Computed values

Calculations on IrLaSi3 (#107) with RPBE yield an energy of formation of -0.81 eV per atom.

With GGA-PBEsol, we obtain for SnGeSi10 (#8) (remark: doubtful: it includes the strain energy of another functional's geometry) an energy of formation of 0.05 eV per atom.

Calculations on NiMn4Li3O8 (#12) with PBE+U yield an energy of formation of -2.02 eV per atom.

Calculations on Na2Sb2O3S3 (#146) with GGA-PBE yield an energy of formation of -0.79 eV per atom.

Calculations on GeBi2Ga2Se7 (#164) with LDA (remark: doubtful: it includes the strain energy of another functional's geometry) yield an energy of formation of -0.30 eV per atom.

With GGA-PBEsol, we obtain for Hf8N5 (#115) an energy of formation of -1.56 eV per atom.

Calculations on In2PSb (#115) with GGA-PBEsol yield an energy of formation of 0.10 eV per atom.

Calculations on MoCoSi4 (#65) with GGA-PBE yield an energy of formation of -0.18 eV per atom.

Calculations on NbAsO5 (Cc) with SevenNet-l3i5 (machine-learned potential) yield an energy of formation of -1.73 eV per atom.

Calculations on InB5P6 (#8) with GGA-PBEsol (remark: doubtful: it includes the strain energy of another functional's geometry) yield an energy of formation of -0.11 eV per atom.

Calculations on Al3PAs2 (#156) with PBE+D3 yield an energy of formation of -0.55 eV per atom.

Calculations on Al5Ni (#12) with LDA (remark: doubtful: it includes the strain energy of another functional's geometry) yield an energy of formation of -0.15 eV per atom.